monoclinic HfO2(-111) hydroxylated to 2.3 OH/nm² at terminal sites and 2.3 OH/nm² at bridging sites, reaction O-H* + MoCl5 → O-MoCl4* + HCl (with that O pulled off the surface), lateral cell area 1.31 nm², under 10 Pa of gas by transition-state theory on optB88-vdW//r²SCAN+rVV10 (remark: not checked against measurements; other bonds change too; with estimated vibrations) -> E_a for desorption of the gaseous product (Arrhenius, 250 °C) 0.38 eV, log10[k_des(product) (s⁻¹)] at 250 °C 11.5
bare TiN(100), tricarbonyl(trimethylenemethane)ruthenium adsorbed on a full inhibitor layer of pinacolborane (bound by HBpin → HBpin*; 2.2 per nm²), 1.78 nm² cell by optB88-vdW//r²SCAN+rVV10 (remark: not checked against measurements) -> molecular E_ads, negative for exothermic adsorption -0.52 eV